1. aluminium nitride (AlN), aluminum–nitrogen divacancy, charge -1, spin 1/2, about Cs symmetry, nucleus: Al with 4 N at 1.87 to 1.93 Å, 5.05 Å from the atom with the most spin, mean of 2 alike: DD-PBE0 on HSE06 geometries (remark: the isotropic part lacks core polarization) isotropic hyperfine parameter a for ²⁷Al 6.38 MHz, ²⁷Al dipolar hyperfine coupling b (A$_{∥}$ = a$_{iso}$ + 2b) 0.79 MHz
2. alpha-aluminum(III) oxide in No. 167, oxygen divacancy, charge +1, spin 1/2, about Ci symmetry, nucleus: Al with 5 O at 1.80 to 1.97 Å, 2.92 Å from the atom with the most spin, mean of 2 alike: hybrid DFT (HSE06) (remark: the isotropic part lacks core polarization) isotropic hyperfine parameter a for ²⁷Al 26.8 MHz, ²⁷Al dipolar hyperfine coupling b (A$_{∥}$ = a$_{iso}$ + 2b) 4.80 MHz